Calculated properties

rev-vdW-DF2 predicts that antimony trisulfide (Sb2S3) (No. 12) has an electron band mass of 0.24 m_0.